Computed values

- MgCp2 adsorbed on Si(100)-(2×1), with one Cl on each dimer atom, undissociated, 0.85 molecules/nm²: ωB97M-V//r2SCAN+rVV10 (remark: not checked against measurements) Ead (negative values indicate attraction to the surface) -0.55 eV